First-principles data

A Fe atom occupying a Co lattice site (FeCo) in cubic CoGe (1 in 16) was studied in GGA-PBE (remark: doubtful: the moment doesn't fit the electron count, so bands are partly filled on this k-mesh), where its total magnetization of the cell equals 1.96 μB and its maximum spin magnetic moment on a single atom equals 1.127 μB.

Within GGA-PBEsol, NbWC2 (P4/mmm) is found to have a mean atomic volume of 11 A^3/atom.

A two-dimensional (2D) nanosheet of orthorhombic Sb2Se3 (Pnma, no. 62) (1 layer) was studied in rev-vdW-DF2, where its electron affinity χ equals 4.6 eV. In experiments on Sb2Se3 (Pnma), the electron affinity is 4.15 eV.

Within r2SCAN meta-GGA, PtNiAl3(11-20) surface (P3m1, no. 156) (8.2 Å film) is found to have a mean NN distance of 2.449 Å, a slab thickness between the outermost nuclei of 6.224 Å and a closest atom–atom distance of 2.386 Å.

Within r²SCAN+D3(BJ), a two-dimensional (2D) nanosheet of MgCd2Cl6 (P-31m, no. 162) (2 layers) is found to have an energy of cleavage of 0.2 J m⁻².

Within PBE+D3(BJ), a two-dimensional (2D) nanosheet of 1T-HfS2 (P-3m1, no. 164) (2 layers) is found to have a mh* (harmonic average over directions) of 0.260 m0.

Within GGA-PBEsol, SnC (P3m1, no. 156) is found to have a cell parameter a of 3.539 Å and a lattice constant c of 9.010 Å.

The (110) surface of PbCl2 (Fm-3m) (9.8 Å film) was studied in RPBE (remark: doubtful: it includes the strain energy of another functional's geometry), where its E_surf equals 0.0 J m⁻².